[r²SCAN] F at the Mo/β-Si3N4 coincidence phase boundary, (110) plane of Mo against (0001) plane of β-Si3N4, preferred interstitial site, one solute in every 1.05 nm², 15:2 surface cells coincident, 19.5° twist, Si3N4 lattice strained by 3.6% and 1.5% (remark: not checked against measurements; an idealized interface, with no sites tried inside the Si3N4; a lower, rearranged form isn't counted): segregation energy from a substitutional site in bulk Mo (negative if bound) = -4.49 eV
[r²SCAN] amorphous InGaZnO4, O atom (bonded to 2 In and 2 Zn; 3.55 Å from the defect) at interstitial H (charge -1; as a hydroxyl; nearest metals Ga at 2.2 Å, Ga at 2.5 Å, Ga at 2.7 Å, Zn at 2.8 Å and In at 3.0 Å) (remark: not checked against measurements; a learned potential made the glass; metals trap two of the electrons, and in HSE06 such forms are almost never as stable as charge +1; includes a lasting rearrangement of the glass; without the cell's charged background, about 0.2 eV higher per unit of positive charge; with the core hole its sign may differ): initial-state O 1s binding-energy shift (relative to its element's mean in the defect-free film) = -0.79 eV, initial-state O 1s binding-energy shift (relative to the same atom without the defect) = -0.27 eV
[rev-vdW-DF2] clean monoclinic HfO2(-111), ordered monolayer of the phosphonic acid C18H39O3P (R-PO(OH)2 → RPO3H* + H*, R = octadecyl, H* on a surface anion), Γ = 2.29 molecules nm⁻², 1/cell (remark: protons moved, so the layer isn't quite the equation's product): number of gauche bonds in the tails = 0 per cell, mean number of bonds to the surface = 3 per molecule, mean bond length from the molecule's O to the surface's Hf = 2.16 Å
[HSE06 (partly with r2SCAN force constants) + T-matrix and Boltzmann transport] wurtzite aluminum nitride (space group #186), Fe-for-Al substitution, defect conc. 1E20/cm³, zero charge, 5 unpaired e⁻ (remark: the same calculation in r2SCAN missed its lab check; leaves out scattering by the defect's spin or reorientation): mean phonon-defect scattering rate from the mass change alone (2 THz) = 0.15 ns⁻¹, mean phonon-defect scattering rate from the mass change alone (3 THz) = 0.90 ns⁻¹, mean phonon-defect scattering rate from the mass change alone (4 THz) = 3.8 ns⁻¹, mean phonon-defect scattering rate from the mass change alone (6 THz) = 56 ns⁻¹, mean phonon-defect scattering rate from the mass change alone (8 THz) = 52 ns⁻¹, mean phonon-defect scattering rate from the mass change alone (12 THz) = 41 ns⁻¹
[rev-vdW-DF2] SnSe2 bilayer with antiparallel layers shifting laterally from AbC AcB to AbC BaC stacking order, biaxial strain of +2%, stacking sequence read from the bottom up, capital letters denote anions (remark: not checked against measurements; sensitive to the choice of valence shells): energy of a shear domain wall (Frenkel-Kontorova model) = 0.823 eV/nm, energy of a tensile domain wall (Frenkel-Kontorova model) = 1.312 eV/nm, width of a tensile domain wall (Frenkel-Kontorova model) = 4.20 nm
[RPBE on rescaled r2SCAN geometries] Cu (copper) (space group #225), H-O interstitial pair, supercell, N_sites = 108 (remark: not checked against measurements; only an order of magnitude, with no vibrational entropy): log10 of the equilibrium pairing constant (the pairs' concentration over the product of the lone atoms', all per host atom, in dilute solution at 100 °C) = 1.9, log10 of the equilibrium pairing constant (the pairs' concentration over the product of the lone atoms', all per host atom, in dilute solution at 400 °C) = 1.8
[LC-ωPBE-D3(BJ)/SMD//B3LYP-D4] Si-H bond cleavage in SiH(SiH3)2-H (Si cluster model) by aqueous F⁻, associative attack at 1 molar etchant, with 3 more water molecules included explicitly (remark: this method missed its lab check; the change with temperature is unreliable): log10 of the Eyring rate per bond in s⁻¹ (80 °C, 1 mol/L of etchant) = -6.6
[HSE06-D3(BJ)//r2SCAN+rVV10] OH-terminated α-cristobalite SiO2(101) with 4.9 OH nm⁻² as single silanols, reaction O-H* + NbCl5 → O-NbCl4* + HCl (first ligand exchange), 1.63 nm² surface cell: calculated gap of the thin slab with its surface states (before the step) = 7.75 eV, highest occupied level of the slab (before the step, relative to vacuum) = -9.19 eV, lowest unoccupied level of the slab (before the step, relative to vacuum) = -1.44 eV, calculated gap of the thin slab with its surface states (after the step, with any gaseous product gone) = 3.98 eV, highest occupied level of the slab (after the step, with any gaseous product gone, relative to vacuum) = -8.88 eV, lowest unoccupied level of the slab (after the step, with any gaseous product gone, relative to vacuum) = -4.90 eV
[r²SCAN] amorphous In-Ga-Zn oxide (In:Ga:Zn = 1:3:2), O atom (bonded to 1 Ga and 2 Zn; 3.71 Å from the defect) at interstitial H (charge +1; as a hydroxyl; nearest metals Ga at 2.5 Å, In at 2.6 Å, Zn at 2.7 Å, Ga at 2.9 Å and Ga at 3.3 Å) (remark: such values missed their lab check; a learned potential made the glass): quadrupole coupling C_Q of ¹⁷O = 5.08 MHz, field-gradient asymmetry η = 0.28
[r2SCAN molecular dynamics] Si(100)-(2×1) surface with all dimers doubly occupied by Cl (one per dimer atom), one impact of a neutral 25 eV Ar atom, incident along the normal, on a line that passes 1.91 Å from Si 1.2 Å below the top and 0.14 Å from Si 2.5 Å below the top, slab at 0 K (remark: the slab is thin for this impact; one trajectory, not a mean): kinetic energy of the atoms that stay (at the run's end, after 569 fs) = 3.14 eV, gain in potential energy (at the run's end, after 569 fs) = 10.83 eV, energy carried off by the damping that stands for the surrounding solid (at the run's end, after 569 fs) = 11.05 eV
[PBEsol on HSE06 geometries] α-Al2O3 (space group R-3c), interstitial O, charge +2, spin 1, about C1 symmetry (remark: a lower, rearranged state exists; the ground state is unsure): net spin on all the Al atoms = 0.02 electrons, net spin on all the O atoms = 1.98 electrons
[HSE06] beta-silicon nitride (space group #176), vacancy-P pair (Va_N–P_Si), charge +1, spin 1/2, on the N site with 3 Si at a mean 1.74 Å, about C1 symmetry, nucleus: Si with 3 N at 1.72 to 1.75 Å, 3.1 Å from the atom with the most spin (remark: this charge is never the stable one; the isotropic part lacks core polarization): isotropic ²⁹Si hyperfine coupling a = -130 MHz, axial ²⁹Si hyperfine coupling b (A∥ = a + 2b) = -13.8 MHz